{"formula": "amorphous oxide with a metal composition of In:Ga:Zn = 1:3:2", "case": "Ga atom (bonded to 4 O; 2.83 Å from the defect) at an O vacancy (charge +2; the missing O was bonded to 3 Ga; nearest metals Ga at 2.3 Å, Ga at 2.6 Å, Ga at 2.8 Å, Ga at 2.8 Å and Zn at 2.9 Å)", "xc": "DFT-r2SCAN", "remark": "not checked against measurements; a learned potential made the glass; without the cell's charged background, about 0.2 eV higher per unit of positive charge; with the core hole its sign may differ", "initial-state chemical shift of the Ga 1s binding energy from its mean in the defect-free film [eV]": -0.07, "initial-state Ga 1s core-level binding energy shift relative to the same atom in the defect-free structure [eV]": 0.31}
{"formula": "amorphous InGaZnO₄ cooled from the melt at 3 K/ps", "case": "Ga atom (bonded to 4 O; 2.33 Å from the defect) at interstitial H (charge -1; as a hydroxyl; nearest metals Zn at 2.3 Å, Ga at 2.3 Å, In at 2.5 Å, Ga at 2.8 Å and In at 2.8 Å)", "xc": "DFT-r2SCAN", "remark": "not checked against measurements; a learned potential made the glass; it may ionize in a larger cell; metals trap two of the electrons, and in HSE06 such forms are almost never as stable as charge +1; without the cell's charged background, about 0.2 eV higher per unit of positive charge; with the core hole its sign may differ", "initial-state chemical shift of the Ga 1s binding energy from its mean in the defect-free film [eV]": -0.06, "initial-state Ga 1s core-level binding energy shift relative to the same atom in the defect-free structure [eV]": -0.01}
{"formula": "amorphous In-Ga-Zn oxide (In:Ga:Zn = 2:1:1)", "case": "Ga atom (bonded to 4 O; 3.45 Å from the defect) at interstitial H (charge -1; as a hydroxyl; nearest metals In at 2.8 Å, In at 2.8 Å, In at 2.9 Å, In at 3.0 Å and In at 3.1 Å)", "xc": "DFT-r2SCAN", "remark": "not checked against measurements; a learned potential made the glass; it may ionize in a larger cell; metals trap two of the electrons, and in HSE06 such forms are almost never as stable as charge +1; includes a lasting rearrangement of the glass; without the cell's charged background, about 0.2 eV higher per unit of positive charge; with the core hole its sign may differ", "initial-state chemical shift of the Ga 1s binding energy from its mean in the defect-free film [eV]": 0.16, "initial-state Ga 1s core-level binding energy shift relative to the same atom in the defect-free structure [eV]": 0.03}
{"formula": "amorphous Ga2O3", "case": "Ga atom (bonded to 4 O; 2.63 Å from the defect) at an O vacancy holding two H (charge +2; as one H on metal and a hydroxyl; the missing O was bonded to 3 Ga; nearest metals Ga at 1.8 Å, Ga at 1.9 Å, Ga at 2.2 Å, Ga at 2.8 Å and Ga at 2.9 Å)", "xc": "DFT-r2SCAN", "remark": "not checked against measurements; a learned potential made the glass; without the cell's charged background, about 0.2 eV higher per unit of positive charge; with the core hole its sign may differ", "initial-state chemical shift of the Ga 1s binding energy from its mean in the defect-free film [eV]": 0.58, "initial-state Ga 1s core-level binding energy shift relative to the same atom in the defect-free structure [eV]": 0.23}
{"formula": "amorphous oxide with a metal composition of In:Ga:Zn = 1:3:6", "case": "Ga atom (bonded to 4 O; 3.70 Å from the defect) at an O vacancy holding two H (charge 0; as two H on metals; the missing O was bonded to 1 Ga and 3 Zn; nearest metals Ga at 1.9 Å, Zn at 2.0 Å, Zn at 2.0 Å, Zn at 2.3 Å and Ga at 3.4 Å)", "xc": "DFT-r2SCAN", "remark": "not checked against measurements; a learned potential made the glass; with the core hole its sign may differ", "initial-state chemical shift of the Ga 1s binding energy from its mean in the defect-free film [eV]": -0.09, "initial-state Ga 1s core-level binding energy shift relative to the same atom in the defect-free structure [eV]": 0.07}
{"formula": "amorphous In-Ga-O with In:Ga = 1:5", "case": "Ga atom (bonded to 4 O; 2.82 Å from the defect) at an O vacancy (charge +2; the missing O was bonded to 1 In and 3 Ga; nearest metals In at 2.0 Å, Ga at 2.2 Å, Ga at 2.4 Å, Ga at 2.8 Å and Ga at 3.3 Å)", "xc": "DFT-r2SCAN", "remark": "not checked against measurements; a learned potential made the glass; includes a lasting rearrangement of the glass; without the cell's charged background, about 0.2 eV higher per unit of positive charge; with the core hole its sign may differ", "initial-state chemical shift of the Ga 1s binding energy from its mean in the defect-free film [eV]": 0.69, "initial-state Ga 1s core-level binding energy shift relative to the same atom in the defect-free structure [eV]": 0.20}
{"formula": "amorphous oxide with a metal composition of In:Ga:Zn = 2:1:2", "case": "Ga atom (bonded to 4 O; 3.91 Å from the defect) at an O vacancy holding one H (charge +1; as H on metal; the missing O was bonded to 2 In and 2 Zn; nearest metals In at 2.1 Å, In at 2.3 Å, Zn at 2.5 Å, Zn at 3.1 Å and In at 3.7 Å)", "xc": "DFT-r2SCAN", "remark": "not checked against measurements; a learned potential made the glass; without the cell's charged background, about 0.2 eV higher per unit of positive charge; with the core hole its sign may differ", "initial-state chemical shift of the Ga 1s binding energy from its mean in the defect-free film [eV]": -0.16, "initial-state Ga 1s core-level binding energy shift relative to the same atom in the defect-free structure [eV]": 0.07}
{"formula": "amorphous oxide with a metal composition of In:Ga:Zn = 2:3:1", "case": "Ga atom (with a share of the trapped electrons; neighbours O at 1.89, 1.93 and 1.98 Å; nearest metal Ga at 2.59 Å; 1.46 Å from the defect) at an O vacancy (charge 0; the missing O was bonded to 1 In and 2 Ga; nearest metals Ga at 1.5 Å, Ga at 1.5 Å, In at 2.3 Å, Ga at 2.7 Å and Ga at 3.5 Å)", "xc": "DFT-r2SCAN", "remark": "not checked against measurements; a learned potential made the glass; with the core hole its sign may differ", "initial-state chemical shift of the Ga 1s binding energy from its mean in the defect-free film [eV]": 0.36, "initial-state Ga 1s core-level binding energy shift relative to the same atom in the defect-free structure [eV]": 0.11}
{"formula": "amorphous In-Ga-Zn oxide (In:Ga:Zn = 4:2:3)", "case": "Ga atom (bonded to 4 O; 3.93 Å from the defect) at an O vacancy holding one H (charge -1; as H on metal; the missing O was bonded to 3 In and 1 Zn; nearest metals In at 2.2 Å, In at 2.2 Å, Zn at 2.3 Å, In at 2.3 Å and Ga at 3.2 Å)", "xc": "DFT-r2SCAN", "remark": "not checked against measurements; a learned potential made the glass; it may ionize in a larger cell; metals trap two of the electrons, and in HSE06 such forms are almost never as stable as charge +1; without the cell's charged background, about 0.2 eV higher per unit of positive charge; with the core hole its sign may differ", "initial-state chemical shift of the Ga 1s binding energy from its mean in the defect-free film [eV]": 0.28, "initial-state Ga 1s core-level binding energy shift relative to the same atom in the defect-free structure [eV]": 0.02}
{"formula": "amorphous In-Ga-Zn oxide (In:Ga:Zn = 1:4:1)", "case": "Ga atom (bonded to 4 O; to 5 O without the defect; 3.50 Å from the defect) at interstitial H (charge -1; as H on metal; nearest metals Zn at 1.6 Å, Ga at 1.8 Å, Ga at 2.7 Å, Ga at 3.4 Å and Ga at 3.4 Å)", "xc": "DFT-r2SCAN", "remark": "not checked against measurements; a learned potential made the glass; usually not the lowest form at this charge; without the cell's charged background, about 0.2 eV higher per unit of positive charge; with the core hole its sign may differ", "initial-state chemical shift of the Ga 1s binding energy from its mean in the defect-free film [eV]": 0.07, "initial-state Ga 1s core-level binding energy shift relative to the same atom in the defect-free structure [eV]": -0.02}
{"formula": "amorphous In-Ga-O with In:Ga = 1:1", "case": "Ga atom (bonded to 4 O; 3.82 Å from the defect) at an O vacancy (charge +2; the missing O was bonded to 3 In and 1 Ga; nearest metals In at 2.2 Å, Ga at 2.3 Å, In at 2.5 Å, In at 2.6 Å and Ga at 3.8 Å)", "xc": "DFT-r2SCAN", "remark": "not checked against measurements; a learned potential made the glass; without the cell's charged background, about 0.2 eV higher per unit of positive charge; with the core hole its sign may differ", "initial-state chemical shift of the Ga 1s binding energy from its mean in the defect-free film [eV]": -0.14, "initial-state Ga 1s core-level binding energy shift relative to the same atom in the defect-free structure [eV]": 0.01}
{"formula": "amorphous Ga-Zn-O with Ga:Zn = 2:1", "case": "Ga atom (bonded to 4 O; 3.78 Å from the defect) at an O vacancy holding one H (charge +1; as H on metal; the missing O was bonded to 2 Ga and 2 Zn; nearest metals Ga at 1.8 Å, Zn at 2.1 Å, Ga at 2.4 Å, Zn at 2.6 Å and Ga at 3.4 Å)", "xc": "DFT-r2SCAN", "remark": "not checked against measurements; a learned potential made the glass; without the cell's charged background, about 0.2 eV higher per unit of positive charge; with the core hole its sign may differ", "initial-state chemical shift of the Ga 1s binding energy from its mean in the defect-free film [eV]": 0.12, "initial-state Ga 1s core-level binding energy shift relative to the same atom in the defect-free structure [eV]": 0.17}
{"formula": "amorphous In-Ga-O with In:Ga = 3:1", "case": "Ga atom (bonded to 4 O; 3.47 Å from the defect) at an O vacancy (charge 0; the missing O was bonded to 3 In and 1 Ga; nearest metals Ga at 1.5 Å, In at 1.8 Å, In at 2.4 Å, In at 3.3 Å and Ga at 3.3 Å)", "xc": "DFT-r2SCAN", "remark": "not checked against measurements; a learned potential made the glass; with the core hole its sign may differ", "initial-state chemical shift of the Ga 1s binding energy from its mean in the defect-free film [eV]": -0.01, "initial-state Ga 1s core-level binding energy shift relative to the same atom in the defect-free structure [eV]": -0.27}
{"formula": "amorphous In-Ga-O with In:Ga = 1:2", "case": "Ga atom (bonded to 5 O; 3.43 Å from the defect) at an O vacancy (charge 0; the missing O was bonded to 1 In and 2 Ga; nearest metals Ga at 1.4 Å, Ga at 2.0 Å, In at 2.1 Å, Ga at 3.4 Å and Ga at 3.4 Å)", "xc": "DFT-r2SCAN", "remark": "not checked against measurements; a learned potential made the glass; with the core hole its sign may differ", "initial-state chemical shift of the Ga 1s binding energy from its mean in the defect-free film [eV]": -0.14, "initial-state Ga 1s core-level binding energy shift relative to the same atom in the defect-free structure [eV]": 0.04}
{"formula": "amorphous oxide with a metal composition of In:Ga:Zn = 1:2:1", "case": "Ga atom (bonded to 4 O; 3.91 Å from the defect) at interstitial H (charge -1; as H on metal; nearest metals Zn at 1.6 Å, Ga at 1.8 Å, In at 3.1 Å, Ga at 3.2 Å and Ga at 3.2 Å)", "xc": "DFT-r2SCAN", "remark": "not checked against measurements; a learned potential made the glass; usually not the lowest form at this charge; without the cell's charged background, about 0.2 eV higher per unit of positive charge; with the core hole its sign may differ", "initial-state chemical shift of the Ga 1s binding energy from its mean in the defect-free film [eV]": -0.07, "initial-state Ga 1s core-level binding energy shift relative to the same atom in the defect-free structure [eV]": 0.06}
{"formula": "amorphous Ga-Zn-O with Ga:Zn = 5:1", "case": "Ga atom (bonded to 4 O; 2.34 Å from the defect) at interstitial H (charge +1; as a hydroxyl; nearest metals Ga at 2.3 Å, Ga at 2.4 Å, Zn at 2.4 Å, Ga at 2.7 Å and Ga at 2.8 Å)", "xc": "DFT-r2SCAN", "remark": "not checked against measurements; a learned potential made the glass; without the cell's charged background, about 0.2 eV higher per unit of positive charge; with the core hole its sign may differ", "initial-state chemical shift of the Ga 1s binding energy from its mean in the defect-free film [eV]": -0.40, "initial-state Ga 1s core-level binding energy shift relative to the same atom in the defect-free structure [eV]": 0.21}
{"formula": "amorphous oxide with a metal composition of In:Ga:Zn = 3:1:2", "case": "Ga atom (bonded to 4 O; 3.26 Å from the defect) at interstitial H (charge -1; as H on metal; nearest metals Zn at 1.8 Å, In at 1.9 Å, In at 2.8 Å, Zn at 3.1 Å and Ga at 3.3 Å)", "xc": "DFT-r2SCAN", "remark": "not checked against measurements; a learned potential made the glass; usually not the lowest form at this charge; without the cell's charged background, about 0.2 eV higher per unit of positive charge; with the core hole its sign may differ", "initial-state chemical shift of the Ga 1s binding energy from its mean in the defect-free film [eV]": -0.25, "initial-state Ga 1s core-level binding energy shift relative to the same atom in the defect-free structure [eV]": 0.02}
{"formula": "amorphous In-Ga-Zn oxide (In:Ga:Zn = 1:1:4)", "case": "Ga atom (bonded to 5 O; 3.39 Å from the defect) at an O vacancy (charge 0; the missing O was bonded to 1 Ga and 3 Zn; nearest metals Zn at 1.5 Å, Ga at 1.6 Å, Zn at 2.2 Å, Zn at 2.6 Å and Zn at 2.8 Å)", "xc": "DFT-r2SCAN", "remark": "not checked against measurements; a learned potential made the glass; includes a lasting rearrangement of the glass; with the core hole its sign may differ", "initial-state chemical shift of the Ga 1s binding energy from its mean in the defect-free film [eV]": 0.05, "initial-state Ga 1s core-level binding energy shift relative to the same atom in the defect-free structure [eV]": 0.15}